Computed values

Crystal  Case  Functional  Remark  Result
gaseous ZrCl(NH2)  name: amidochlorozirconium  binary-encounter-Bethe (BEB) theory on G0W0 levels//ωB97X-D3(BJ)  not checked against measurements; a ground state's spin is unsure  8 eV total electron ionisation (EI) cross-section 0.394 Å²; 10 eV total electron ionisation (EI) cross-section 1.11 Å²; 12 eV total electron ionisation (EI) cross-section 2.04 Å²; 15 eV total electron ionisation (EI) cross-section 4.08 Å²; 20 eV total electron ionisation (EI) cross-section 6.87 Å²; 30 eV total electron ionisation (EI) cross-section 10.1 Å²
transition state of OH⁻-mediated Hf-O bond scission in Hf(OH)3-OHf(OH)3 (a HfO2 cluster model) in aqueous solution  6 further explicit waters, etchant at 1 mol/L, hydrolysis; at this point: Hf-O breaks  ωB97M-V/SMD//B3LYP-D4  -  Hf–O(leaving group) Wiberg bond index 0.10; IAO atomic charge at the Hf centre 1.71 e; IAO partial charge of the leaving oxygen atom -0.85 e
OH-terminated α-cristobalite SiO2(101) with 4.9 OH nm⁻² as single silanols  reaction In-O-H* + SiCl4 → In-O-SiCl3* + HCl (next cycle's ligand exchange; following O-H* + InMe3 → O-InMe2* + CH4 and then O-InMe2* + H2O → O-InMe(OH)* + CH4 and then O-InMe(OH)* + H2O → O-In(OH)2* + CH4; the grafted In is bonded to one O and one OH of the surface), 1.63 nm² cell  r2SCAN+rVV10  not checked against measurements; the starting surface has a lower form  reactant Ead (negative for exothermic adsorption) -0.51 eV; energy of the separated products relative to the separated reactants for the best site identified -0.66 eV
4H-silicon carbide  pair made of the C self-interstitial and Si-site vanadium, 4H polytype, charge 0, spin 1/2, on the quasi-cubic site of Si, about Cs symmetry, nucleus: C with 3 Si at 1.85 to 1.86 Å and 1 V at 1.97 Å, 1.97 Å from the atom with the most spin, mean of 2 alike  HSE06  -  A_iso(¹³C) -13.3 MHz; axial component b of the carbon-13 hyperfine tensor (A∥ = a + 2b) 1.93 MHz; site spin magnetisation (Voronoi-cell integration) -0.003 electrons; PAW-sphere s spin population of the atom -0.002 electrons; atomic p spin population ρp (PAW sphere) -0.011 electrons
the reaction CH3CH2I* → C2H5* + I* on Cu(111)  -  harmonic transition-state theory on rev-vdW-DF2  this method missed its lab check on barriers; a structure isn't fully relaxed  log10 of the rate constant of the forward reaction in s⁻¹ at 200 °C 10.0; log10 of the rate constant of the forward reaction in s⁻¹ at 300 °C 10.6; log10 of the rate constant of the forward reaction in s⁻¹ at 400 °C 11.1; 300 °C reverse rate constant per site at unit coverages, log10(k/s⁻¹) 4.4; log10 of the reaction probability per gas-surface collision at 300 °C -0.2
the transition state in the aqueous cleavage of the Si-H bond of SiH(CH3)2-H (a cluster model of hydrogen-rich SiC or SiCO) by HF  3 further explicit waters, etchant at 1 mol/L, direct path with no adduct; at this point: Si-F forms, Si-H breaks and 4 H transfers  ωB97M-V/SMD//B3LYP-D4  -  Si–H(leaving group) Wiberg bond index 0.61; IAO atomic charge at the Si centre 1.15 e; IAO partial charge of the leaving hydrogen atom -0.33 e; Wiberg bond index (WBI) for the incipient Si–F bond 0.32
hydroxylated m-ZrO2(001) with 7.5 bridging OH/nm²  band of the O-H stretch of OH bonded to Mo and two Zr (one mode per cell) at the reacting site after the step O-H* + MoO2Cl2 → O-MoO2Cl* + HCl, 1.1 nm² cell  r2SCAN+rVV10  not checked against measurements; the product may have lower forms  surface-normal component of the infrared intensity per cell 8.2 km/mol
Rh-on-Rh(211) thermal ALD (precursor: Rh(EtCp)(1,3-CHD), reactant: O2)  doses: 10 Pa for 2 s then 100 Pa for 10 s, with 5 s purges, chd: 1,3-cyclohexadiene  a mean-field microkinetic model on rev-vdW-DF2 (worse than guessing on published processes)  this model missed its lab check; every site acts as a step edge in the model; the precursor already loosens a ligand as it lands; the model has no sink for the precursor's carbon, so any that stays limits growth; crowding rests on a rough rule; saturation is unsure, as dense layers rebuild the surface; no growth of Rh, with solid RhO2 favoured; that may be false, as this functional puts deposition too far uphill  net growth per cycle (GPC) of Rh at 100 °C 0.010 atoms/nm²
Ge(100)-(2×1), with one H on each dimer atom  band of the wag of CH2 bonded to C and N (mixed with the umbrella of CH3 bonded to C; one mode per cell) at the reacting site after the step Ge-H* + Hf(NEtMe)4 → Ge-NEtMe* + HfH(NEtMe)3, 1.3 nm² cell  r2SCAN+rVV10  the product may have lower forms  harmonic normal-mode frequency 1371 cm⁻¹
zinc-blende ZnS  H–vacancy complex (H_{i}–Vac_{S}), charge -1, C2v symmetry  r²SCAN  the cell may be too small  mean bond length d_H–Zn from the defect H to its 2 nearest Zn atoms (64-atom host supercell, 1×1×1 k-mesh) 1.698 angstrom; total spin magnetic moment 0 μB
a free-standing (011) film of 8 cation layers cut from monoclinic (P21/c) Hf0.5Zr0.5O2  Hf and Zr in alternate planes, with 1 × (O replaced by 2 Cl) on each face per 38 Å² cell  r2SCAN+rVV10  not checked against measurements  average bond distance in metal layer 1 counting from the face with the higher vacuum energy 2.175 angstrom; average bond distance in metal layer 2 counting from the face with the higher vacuum energy 2.125 angstrom; average bond distance in metal layer 3 counting from the face with the higher vacuum energy 2.132 angstrom; average bond distance in metal layer 4 counting from the face with the higher vacuum energy 2.132 angstrom; average bond distance in metal layer 5 counting from the face with the higher vacuum energy 2.132 angstrom; average bond distance in metal layer 6 counting from the face with the higher vacuum energy 2.132 angstrom
RP Sr4Zr3O10  (001) film at -2% biaxial strain, space group P21/c, the ideal Ruddlesden-Popper cell's axes a ≤ b  GGA-PBEsol  not checked against measurements; the Ruddlesden-Popper cell can't hold tilts that may lower it  length of lattice vector a 4.018 angstrom; lattice parameter b 4.018 angstrom; unit cell parameter c 29.520 angstrom; V/Z 238.31 Å3; average cation–anion–cation bond angle between linked octahedra 154.8 deg; maximum deviation of the cell angles from 90° 0.3 deg
bare θ-TaN(0001), ending in Ta  surface Ta atom (bonded to H and 3 N, and to C of the adsorbate; level with the adsorbate-free surface's top heavy atom) beside reacted SiMe3(NMe2) (split into C4H12NSi (on Ta), CH2 (on Ta) and H (on Ta)), coverage 1.12 per nm²  r2SCAN+rVV10  the surface is metastable, as it has a lower form; other products may be lower  length of the Ta–H bond 1.99 angstrom; shortest Ta–N bond length 2.24 angstrom; longest Ta–N bond length 2.26 angstrom; substrate–adsorbate bond distance d(Ta–C) 2.17 angstrom
bare (010) surface of β-Ga2O3 in a reconstructed form  recoil ejection of Ga from the surface, kick along the outward normal to the Ga atom, which has 4 Ga-O bonds to the surface and lies 0.29 Å below the highest atom, 1.37 nm² cell at 0 K, one trajectory after a recoil of 14.6 eV  r2SCAN molecular dynamics  -  ΔE_pot(t = 78.19 fs) 9.49 eV; ΔE_pot(t = 91.75 fs) 10.16 eV; ΔE_pot(t = 109.16 fs) 10.37 eV
amorphous ternary oxide containing indium and zinc in a mole ratio of 1 to 5  Zn atom (bonded to 4 O; 3.67 Å from the defect) at interstitial H (charge -1; as H on metal; nearest metals Zn at 1.6 Å, Zn at 1.6 Å, Zn at 2.6 Å, Zn at 2.7 Å and Zn at 2.9 Å)  HSE06 on r2SCAN geometries  such values missed their lab check; a learned potential made the glass; the structure isn't a minimum in HSE06; usually not the lowest form at this charge; includes a lasting rearrangement of the glass  ⁶⁷Zn quadrupolar coupling constant C_Q 31.2 MHz
the gas-phase protolysis HfI4 + HCOOH → Hf(HCOO)I3 + HI  -  collision-limit rate theory on CCSD(T)//ωB97X-D3(BJ)  the same calculation in ωB97M-V missed its lab check on rates; no saddle was found, and the real rate may be far lower; a second search found a slower path, over a saddle  log10 of the upper-bound bimolecular rate constant in cm³/(molecule·s) at 100 °C (high-pressure limit) -9.5; log10 of the upper-bound bimolecular rate constant in cm³/(molecule·s) at 200 °C (high-pressure limit) -9.4; log10 of the upper-bound bimolecular rate constant in cm³/(molecule·s) at 300 °C (high-pressure limit) -9.4; log10 of the upper-bound bimolecular rate constant in cm³/(molecule·s) at 400 °C (high-pressure limit) -9.4
CHOH adsorbed on the Ru(0001) surface precovered with 2.0 × 10^14 CH2CHCHCH2/cm²  1.02 nm² cell  rev-vdW-DF2  an adsorbed state may be short-lived  closest C(ads)–Ru(surf) contact 2.06 angstrom; closest O(ads)–Ru(surf) contact 2.25 angstrom; d_C–H of the adsorbed species 1.11 angstrom; d_C–O of the adsorbed species 1.49 angstrom; d_O–H of the adsorbed species 0.98 angstrom
amorphous phase of In-Ga-Zn-O with 3:1:1 cation stoichiometry  O atom (bonded to 4 In; 3.30 Å from the defect) at an O vacancy holding one H (charge -1; as H on metal; the missing O was bonded to 2 In and 1 Ga; nearest metals In at 2.0 Å, Ga at 2.2 Å, In at 2.3 Å, In at 3.4 Å and Ga at 3.6 Å)  LAK on r2SCAN geometries  such values missed their lab check; a learned potential made the glass; metals trap two of the electrons, and in HSE06 such forms are almost never as stable as charge +1  nuclear quadrupole coupling constant C_Q of ¹⁷O -2.02 MHz
the aqueous cleavage of the Si-P bond of SiF3-PH2 (a cluster model of phosphorus-doped silicon) by OH⁻  3 further explicit waters, etchant at 1 mol/L, associative path  PBE0-D3(BJ)/SMD//B3LYP-D4  this method missed its lab check  Gibbs free energy of activation ΔG‡ at 25 °C for the greatest climb from the reactants or any previously reached minimum 55.0 kJ mol⁻¹; log10(k_Eyring/s⁻¹) per bond at 25 °C with 1 mol/L etchant 3.2
As vacancy near the heterointerface of In0.5Ga0.5As grown pseudomorphically on InP(001)  9.6 Å into the In0.5Ga0.5As from interface 2, at a site bonded to 2 Ga + 2 In  HSE06  one site in one model; one charge is only metastable; not converged with the cell's size; this method missed its lab check  Et − Ev (+1/-1), In0.5Ga0.5As 0.73 eV; EC − Et (+1/-1, In0.5Ga0.5As) -0.22 eV; Et − Ev (+1/-1), InP 1.20 eV; EC − Et (+1/-1, InP) 0.12 eV; Et − Ev (0/-1), In0.5Ga0.5As 0.69 eV; EC − Et (0/-1, In0.5Ga0.5As) -0.17 eV
substitutional W on an Zn site with added H near the amorphous HfO2/amorphous InGaZn4O7 interface  0.3 Å into the amorphous HfO2 from interface 1  HISS  one site in one model; includes a wider rearrangement of the stack; the passivant doesn't stay bonded at the defect; not checked against measurements  detachment energy of hydrogen as a free atom, with the charge state staying at +4 2.26 eV; energy gain on capture of a free H atom (positive if bound), Fermi level at the a-InGaZn4O7 valence band maximum 5.39 eV; H binding energy with EF at midgap of a-InGaZn4O7 (free-atom reference, positive = bound) 3.70 eV; energy released on binding a free H atom, with the Fermi level at the conduction-band minimum of amorphous InGaZn4O7 2.21 eV
Si(100)-(2×1), with one F on each dimer atom  etch step (*Ge)2(*GeF)SiF + F2(g) → (*Ge)(*GeF)SiF2 + *GeF (F2 breaking the Si-Ge back bond; Ge in place of three of the site's Si neighbours), 1.18 nm² cell  HSE06-D3(BJ)//r2SCAN+rVV10  its k-points omit Γ, so the gap may be too wide  calculated initial thin-slab band gap including surface states 1.89 eV; pre-reaction highest occupied energy level of the slab with respect to vacuum -7.19 eV; pre-reaction lowest unoccupied energy level of the slab with respect to vacuum -5.30 eV; calculated gap between the highest occupied and lowest unoccupied levels of the thin slab, surface states included, after the step and loss of any gaseous product 2.07 eV; vacuum-aligned highest occupied level of the product slab, free of gaseous products -7.37 eV; lowest unoccupied energy level of the slab relative to vacuum after the reaction step and removal of any gaseous product -5.30 eV
AlCl2I adsorbed on Al-terminated NiAl(100)  -  r2SCAN+rVV10//rev-vdW-DF2  the same calculation in rev-vdW-DF2 missed its lab check; some starts fell apart, so it may be short-lived  binding energy to the surface (negative if bound) -3.07 eV; reaction energy to form it from solid aluminum and gaseous HCl, HI and H2 -6.08 eV
a free-standing (111) film of 6 cation layers cut from cubic (fluorite, Fm-3m) CeO2  1×2 cell, bare, doped with 2 Gd for Ce and 1 O vacancy per 102 Å² cell, dopants in the outermost cation layer  r2SCAN+rVV10  not checked against measurements  mean Gd ECoN 5.85; average bond length d_avg at the Gd site 2.295 angstrom; mean QTAIM charge of Gd 2.08 e; minimum Gd–Gd separation 4.19 angstrom; smallest separation between gadolinium and a vacant oxygen site 2.56 angstrom; average bond vector change in regions remote from the dopants 0.00 angstrom